First-principles data

HSE06 gives gallium at the magnesium position (Ga_{Mg}) in MgSe4Zn3 (space group P-43m) (alloy with an ordered atomic arrangement) (remark: a further charge may be stable; this method missed its lab check) a highest stable charge of 1 e and a lowest stable charge of 0.00 e.